- Ca2ScSbO6 (P21/c), (010) surface, 5.6 Å film: r²SCAN+D3(BJ)-ATM surface energy 1.60 J/m²
- TiGeSe6 (P-1), Zr substituting for Ti, 1 in 4: HSE06+D3(BJ) energy of substitution -0.66 eV
- GaGeSe (No. 166), sheet, 1 layer: PBEsol+D3(BJ) IP 4.93 eV
- ZnRh2Ge(110) surface (No. 123), 8.5 Å film: DFT-r2SCAN surface energy 1.23 J/m²